HISS gives an As• defect bonded to one each of Al, Ga and In near the Al2O3/In0.5Ga0.5As(001) (As-terminated) interface (1.1 Å into the In0.5Ga0.5As from interface 1, the upper As-terminated (001) face of In0.5Ga0.5As against Al2O3, total charge 0, reaction: As• + H2 → As-H + H) (remark: one path at one site in one model; not checked against measurements) a ΔE of reaction, isolated reactants to isolated products of 1.65 eV. HSE gives Sn on B's site beside O on N's site in free-standing monolayer h-BN (remark: depends on the cell's size; not checked against measurements) a formation energy when neutral (from α-Sn, O2 gas, α-B and N2 gas) of 2.39 eV. r²SCAN gives the recoil ejection of HfCl from the surface of originally bare monoclinic HfO2(-111) to which HCl has been added at 0.8 per nm² (kick along the outward normal to the entire HfCl group with the ligands it shares with neighbours, 6 Hf–O and 2 Cl–Hf surface bonds, Hf 1.82 Å beneath the top atom, cell area 1.31 nm², 0 K) (remark: not checked against measurements) a rigid separation energy of neutral HfCl from the surface (no atoms relaxed) of 24.07 eV. HISS predicts that a Si vacancy near the interface of nitrided SiO2 on the polar faces of 4H-SiC (3.8 Å into the 4H-SiC from interface 2, the C face, (000-1), of 4H-SiC against nitrided SiO2, at a site bonded to 4 C) (remark: one site in one model; the defect moves or rebonds away from this site; its rebonding leaves an atom further out short of a bond; the same calculation in HSE06 missed its lab check) has a disproportionation energy U_eff for 2 D^q → D^(q+1) + D^(q−1), q = +1 of 1.19 eV and a disproportionation energy U_eff for 2 D^q → D^(q+1) + D^(q−1), q = 0 of -0.67 eV. B3LYP-D4/C-PCM with no outer waters gives [Zr(C7H5O3)(OH)3(H2O)2] (solvent: water) (distorted octahedral, singlet, ligand bound by 1 carboxyl O, protonated at phenolic O; ligand, in any protonation state: salicylate) an O–H bond length of the H with the most positive partial charge of 0.970 Å, an E_ZPE of 508.5 kJ mol⁻¹ and a coordination number of zirconium of 6. GGA-PBEsol predicts that the band of the antisymmetric N-C stretch of CH3 bonded to N (the highest in wavenumber of 3 such; one mode per cell) at the reacting site after the step Hf-O-H* + SiH(NMe2)3 → Hf-O-SiH(NMe2)2* + HNMe2 (earlier: HfCl4 binds at O-H and loses Cl as HCl, then H2O replaces the grafted group's Cl with OH, releasing HCl (three times)) on α-cristobalite SiO2(101) with a single-silanol density of 4.9 nm⁻² (1.6 nm² surface cell) (remark: such values missed their lab check in r2SCAN+rVV10; the product may have lower forms) has an ω_harm of 1204 cm⁻¹. harmonic transition-state theory on rev-vdW-DF2 gives the reaction WOCl4* → WOCl3* + Cl* on Si-terminated tetragonal WSi2(112) precovered with 3.2 N(CH3)2 per nm² (supercell area of 1.24 nm²) (remark: this method missed its lab check on clean surfaces' barriers; the layer rearranges into a higher form than its reference, and a lower one may exist; may be too fast, as any rise to the separated fragments isn't counted) a base-10 logarithm of the forward reaction rate constant in s⁻¹ at 200 °C of 1.4, a base-10 logarithm of the forward reaction rate constant in s⁻¹ at 300 °C of 3.4 and a base-10 logarithm of the forward reaction rate constant in s⁻¹ at 400 °C of 4.8. B3LYP-D4/C-PCM predicts that the second transition state in the aqueous cleavage of the Hf-O bond of Hf(OH)3-OZr(OH)3 (a cluster model of doped or mixed HfO2) by HCl (3 further explicit waters, etchant at 1 mol/L, its parts already together, a path on which the metal first binds the new group; at this point: Hf-O breaks) has a Hf–O_LG distance (LG: leaving group) of 3.020 Å and an abs(ν_imag) of 100 cm⁻¹. RPBE//r2SCAN+rVV10 predicts that the etch step (*Ge)2(*SiH)Ge• + F2(g) → (*Ge)2(*SiH)GeF + F(g) (the dangling bond taking F from F2) on H-terminated Si0.5Ge0.5(100)-(2×1) with one H per dimer atom (cell area 1.22 nm²) (remark: r2SCAN+rVV10 missed its lab check on barriers; no saddle was found; one random arrangement of the alloy; other bonds change too; semilocal DFT tends to lower or remove radicals' barriers) has an overall barrier height (greatest energy of any state above any preceding one, desorption steps included) of 3.45 eV. HSE predicts that a substitutional Zn dopant (ZnC) in diamond (carbon) (charge +1, spin 3/2, about Td symmetry, nucleus: C with 4 C at 1.50 to 1.55 Å, 1.5 Å from the atom with the most spin, mean of 12 alike) has a ¹³C hyperfine tensor eigenvalue with the smallest absolute value of -2.05 MHz, an intermediate-magnitude principal value of the ¹³C hyperfine tensor of -4.82 MHz, a largest-magnitude principal value of the ¹³C hyperfine tensor of -5.70 MHz and a core-polarization contribution to the ¹³C isotropic hyperfine coupling constant of -0.53 MHz. rev-vdW-DF2 gives S in a subsurface interstitial site below the Si-terminated (011) face of RhSi in the MnP structure (cell convention b < a < c, S, 1.3 nm⁻², most stable site with depth d ≤ 2.15 Å) (remark: metastable, as a structure with a displaced host atom lies over 1 eV lower) a lowest of the three vibrational frequencies of S (host atoms fixed) of 346 cm⁻¹, a second lowest of the three S normal-mode frequencies in a rigid host of 396 cm⁻¹ and a S vibrational frequency (highest of three modes, frozen lattice) of 410 cm⁻¹. PBEsol with a finer k-mesh on r2SCAN+rVV10 geometries predicts that (0001)-oriented wurtzite Al0.67Sc0.33N between shorted (111)-oriented platinum electrodes (8 cation planes thick, ordered alloy with zigzag chains of the rarer cation, fcc Pt strained to fit the film, single domain, with In in place of all the outermost cations at its top interface, polarized away from the top interface) (remark: the same calculation in HSE06 missed its lab check; an interface reacted) has an electron barrier height for polarization directed away from the interface of 2.10 eV, an electron SBH at the interface on the head side of the polarization vector of 1.71 eV, a hole Schottky barrier height with polarization pointing away from the interface of 0.58 eV and a Schottky barrier for holes ΦBp (P toward the contact) of 0.97 eV. harmonic transition-state theory on rev-vdW-DF2 gives the reaction AlCl3I* → AlCl3* + I* on Al/Cu-terminated θ-CuAl2(101) (remark: this method missed its lab check on barriers) a base-10 logarithm of the forward reaction rate constant in s⁻¹ at 200 °C of 12.3, a base-10 logarithm of the forward reaction rate constant in s⁻¹ at 300 °C of 12.3, a base-10 logarithm of the forward reaction rate constant in s⁻¹ at 400 °C of 12.3 and a log10(k_rev/s⁻¹) at 300 °C, per site at unit coverages of 6.2. r2SCAN+rVV10 predicts that a single F atom on free-standing single-layer 1H-WS2 with a monovacancy in the upper S plane (at the transition state for permeation) (remark: bonds of the sheet break open) has a guest harmonic frequency ω (highest mode, sheet held rigid) of 615 cm⁻¹, an ω_harm of the guest (2nd highest mode, fixed sheet) of 342 cm⁻¹ and a 3rd highest harmonic vibrational frequency of the guest (sheet fixed) of 202 cm⁻¹. rev-vdW-DF2 predicts that HfCpCl3 adsorbed on Si-terminated HfSi(210) (axes b < c < a) (remark: this method missed its lab check) has an E_ads (negative if bound) of -2.38 eV and a formation energy referenced to solid Hf and gas-phase CH4, HCl and H2 of -1.95 eV. r2SCAN+rVV10 predicts that the etch step (*Ge)GeH3 + *Ge-H → *Ge + *Ge + GeH4(g) (GeH4 leaving, with a neighbour's H; once the site has reacted with 2 H2) on Ge(111) with a monolayer of H (one on each outermost Ge atom) (cell area 1.25 nm²) (remark: this method missed its lab check on barriers) has a reaction barrier of 1.25 eV. rev-vdW-DF2 gives the band of the rock of NH2 bonded to Si (6 modes per cell) at the reacting site before the step N-H* + HfCl4 → N-HfCl3* + HCl on β-Si3N4(10-10) (NH2: 4.5 nm⁻², NH: 4.5 nm⁻²) (1.3 nm² surface cell) (remark: such values missed their lab check in r2SCAN+rVV10) an intensity-weighted mean harmonic frequency of 930 cm⁻¹. r2SCAN on HSE06 geometries gives the Ti–F complex (TiSi–FC) in 4H-carborundum [P63mc, No. 186] (4H polytype, charge 0, spin 1/2, on the hexagonal site of Si and the quasi-cubic site of C, about Cs symmetry, nucleus: Ti with 3 C at 1.99 to 2.08 Å and 1 F at 2.02 Å, part of the defect and with the most spin) a Voronoi spin population of the atom of 0.483 electrons. r²SCAN predicts that an O atom (bonded to 1 In and 2 Ga; 2.43 Å from the defect) at an O vacancy holding two H (charge +2; as one H on metal and a hydroxyl; the missing O was bonded to 1 In, 1 Ga and 1 Zn; nearest metals Zn at 1.9 Å, Ga at 1.9 Å, In at 2.3 Å, Ga at 3.3 Å and In at 3.7 Å) in amorphous 3:2:1 indium-gallium-zinc oxide (remark: such values missed their lab check; a learned potential made the glass) has a ¹⁷O quadrupole coupling constant (C_Q) of 5.76 MHz and an electric field gradient asymmetry parameter of 0.68. r2SCAN+rVV10 predicts that Fe_5 on ML 1T-HfS2 (not reacted with the substrate) (remark: this method missed its lab check; the flat form isn't level) has a relative energy of the upright or heaped isomer with respect to the flat-lying isomer of 0.45 eV. harmonic transition-state theory on RPBE//rev-vdW-DF2 gives the reaction Ir(MeCp)* + O* → Ir(cyclo[C(CH2)CHCHCHCH])* + OH* on Ir(100) a log10 k_fwd (s⁻¹ per site, unit coverages) at 200 °C of 1.7, a log10 k_fwd (s⁻¹ per site, unit coverages) at 300 °C of 3.5 and a log10 k_fwd (s⁻¹ per site, unit coverages) at 400 °C of 4.9. r2SCAN with HSE06 band edges predicts that Mg-site Hf (HfMg) in magnesium aluminium oxide spinel [Fd-3m, No. 227] (remark: spin-orbit coupling matters here, and is left out; less sure for a partly filled d or f shell; the host's gap may be too narrow) has a charge-state transition level (+/-) referenced to the VBM of 6.79 eV and a charge-state transition level (+/-) under the CBM of 0.39 eV. harmonic transition-state theory on RPBE//rev-vdW-DF2 predicts that *AlF3 → *AlF2 + *F on the Al/Ru-terminated RuAl(110) facet has a base-10 logarithm of the forward reaction rate constant in s⁻¹ at 200 °C of 6.3, a base-10 logarithm of the forward reaction rate constant in s⁻¹ at 300 °C of 7.5, a base-10 logarithm of the forward reaction rate constant in s⁻¹ at 400 °C of 8.4, a log10(k_rev/s⁻¹) at 300 °C, per site at unit coverages of 11.3 and a base-10 logarithm of the reactive sticking coefficient at 300 °C of -0.9. HSE gives O-site Te (TeO) in monoclinic zirconium(IV) oxide [P21/c, No. 14] (charge -1, spin 1/2, on the O site with 3 Zr at a mean 2.09 Å, about C1 symmetry, nucleus: Zr with 7 O at 2.06 to 2.26 Å, 3.22 Å from the atom with the most spin) (remark: hardly checked against measurements for such a metal; much of the isotropic part may be the PAW potential's error; the isotropic part is numerically unsure by about 3 MHz; the orbital term is left out, and may be large; the isotropic part lacks core polarization) an a_iso(⁹¹Zr) of 6.70 MHz. r²SCAN predicts that AlN (wurtzite), Ca content 12.5% and Sn content 12.5% of cation sites (zero pressure, single Al36Ca6Sn6N48 SQS realization, uniform (no nucleation or domain walls) switching through the layered hexagonal structure) (remark: not checked against measurements) has a switching barrier Eb of 251.2 meV per formula unit, an energy of the switched state referenced to the as-built state, dopants staying on the same sites of -9.6 meV per formula unit and a Psp (half the switching charge along c) of 122.5 μC cm⁻². r²SCAN predicts that an added Ti atom (bonded to 5 O at 1.88 to 2.17 Å and 1 N at 2.05 Å; 2.1 Å into the amorphous HfO2 from the electrode's outer plane) at Ti on Hf's site (2.1 Å into the amorphous HfO2 from the electrode's outer plane) in a stack of TiN(001)/a-HfO2/TiN(001) stack (remark: one small model of the interface; the stack has a lower, rebuilt form) has a Bader atomic charge QB(Ti) in the electronic ground state of 2.07 e and an increase in electron population on the core-hole atom from states within about 1 eV of the Fermi energy of 1.38. rev-vdW-DF2 gives the surface reaction CNH_ads → NH_ads + C_ads at the Al-terminated (100) surface of NiAl a C-N bond length in the transition state (breaking bond) of 2.26 Å, an imaginary frequency of the transition state (magnitude, rigid slab) of 235 cm⁻¹, a net Bader charge of the adsorbate at the transition state of -3.36 e and a ZPE correction to the forward barrier of -0.08 eV. TASK on r2SCAN+rVV10 geometries gives 2H-phase WSe2 (P63/mmc) with 1% Cl-for-Se substitution (dopant concentration 3.2×10²⁰ cm⁻³) (bulk layered compound, periodic impurities in the neutral charge state, lattice vectors from r2SCAN+rVV10 before doping, SOC off) (remark: not checked against measurements) a height of the Fermi level above the conduction band bottom in the undoped crystal with the same free-electron density and a uniform neutralising background of 0.094 eV. r2SCAN+rVV10//rev-vdW-DF2 predicts that Si-terminated tetragonal MoSi2(112) with 4.0 PF3 per nm² preadsorbed plus adsorbed atomic I (supercell area of 1.24 nm²) (remark: the same calculation in rev-vdW-DF2 missed its lab check on clean surfaces; the layer rearranges into a lower form than its reference; an adsorbed state may be short-lived; the layer has a lower arrangement that the search missed; the search may have missed a lower arrangement of the layer) has an E_ads (negative if bound) of -2.79 eV. RPBE ΔSCF on r2SCAN+rVV10 geometries predicts that a C atom (in C3H9Si; bonded to 3 H and Si; one of 3 alike) of reacted SiHMe3 (split into C3H9Si (on Pt) and H (on Pt)) on adsorbate-free Pt (111) facet (adsorbed at a surface density of 0.94 × 10¹⁴ per cm²) (remark: not checked against measurements; other products may be lower) has a core-level C 1s binding-energy shift (relative to C bonded to 3 H and Si in gaseous SiHMe3, after adding the adsorbate-free surface's work function) of -1.29 eV. RPBE//rev-vdW-DF2 predicts that RhCl(PF3)2 on Rh(211) with 7.9 preadsorbed CH3 per nm² (supercell area of 1.78 nm²) (remark: the same calculation in rev-vdW-DF2 missed its lab check on clean surfaces; the layer rearranges into a higher form than its reference, and a lower one may exist; a pose with a barely broken bond is lower; an adsorbed state may be short-lived; a bond is so stretched that an adsorbate may be little more than its pieces; it may split as it lands; the search may have missed a lower arrangement of the layer) has an adsorption energy difference from the bare surface (positive if weaker) of 4.83 eV. B3LYP-D4/C-PCM predicts that the first transition state in the aqueous cleavage of the Ge-O bond of Ge(OH)3-OH by water (3 further explicit waters, in pure water, associative path; at this point: Ge-O forms) has a Ge–O_LG distance (LG: leaving group) of 1.798 Å, an abs(ν_imag) of 45 cm⁻¹, a forming Ge–O bond distance of 2.474 Å and an entering group–reaction centre–leaving group angle of 79 °.